- tetragonal perovskite SrZrO₃: DFT (PBE) crystal density 5.303 g/cm^3, average nearest-neighbor distance ⟨d_NN⟩ 2.210 Å, cell parameter a 5.815 Å, lattice parameter c 8.403 Å, Sr-site bond length averaged over the 12 nearest neighbours 2.942 Å; vs experiment: density = 5.3 g/cm³ (tetragonal perovskite, 1173 K, theoretical density), a = 5.85, c = 8.295 Å (tetragonal, high-temperature form, above 900 C)
- GaAs, (001) biaxial strain, ε = +1%: DFT (PBE) crystal density 4.950 g/cm^3, average nearest-neighbor distance ⟨d_NN⟩ 2.507 Å, shortest As–neighbor distance in the first coordination shell 2.507 Å, maximum first-shell bond length around arsenic 2.507 Å, ε_zz (z normal to the (001) plane) -0.854 %; vs experiment: unstrained GaAs (zincblende, F-43m): density = 5.32 g/cm³ (300 K)
- LiC (P6̄m2): DFT (PBEsol) crystal density 2.047 g/cm^3, cell parameter a 2.284 Å; vs experiment: LiC (orthorhombic, Immm): density = 1.31 g/cm³ (X-ray)
- SiGe₂C (P3m1): rev-vdW-DF2 crystal density 4.591 g/cm^3, average nearest-neighbor distance ⟨d_NN⟩ 2.061 Å, cell parameter a 3.106 Å, lattice parameter c 8.023 Å, mean radius of the first coordination shell around the silicon site 1.852 Å